DFT results

1. OH on freestanding 1L-WSe₂, coverage 0.66 per nm², intact: RPBE-D3//r2SCAN+rVV10 (remark: not checked against measurements) E_ads (negative for stable adsorption) -0.61 eV